L12 TaRh₃, (111) surface, d_slab = 13.3 Å
functional: r2SCAN+D3(BJ)
work function: 4.98 eV